Computed values

Compound & System & Functional & Remark & Adsorbate binding energy Eb (more negative = stronger binding) [eV] \\
\hline
HfCl4 adsorbed on α-quartz SiO2(10-10) with 7.6 vicinal silanols per nm² & 0.76 intact molecules per nm² & HSE06-D3//r2SCAN+rVV10 & the same calculation in r2SCAN+rVV10 missed its lab check & -1.08 \\